- wurtzite GaN (space group P63mc), Be on Ga's site next to Mg on Ga's site, charge -1, spin 1/2, about C1 symmetry: r2SCAN on HSE06 geometries net spin on all the Be atoms 0.00 electrons, net spin on all the Ga atoms -0.02 electrons, net spin on all the Mg atoms 0.03 electrons, net spin on all the N atoms 1.00 electrons
- 4H-carborundum (space group P6$_{3}$mc), complex of a Be dopant on a Si site and a Sc dopant on a Si site ($\mathrm{Be_{Si}}$–$\mathrm{Sc_{Si}}$), 4H structure, complex on a Si k-site and a second Si k-site, net charge 0, spin state S = 1/2, approximate point group C1: r2SCAN on HSE06 geometries net spin on all the Be atoms 0.10 electrons, net spin on all the C atoms 0.72 electrons, net spin on all the Sc atoms 0.03 electrons, net spin on all the Si atoms 0.15 electrons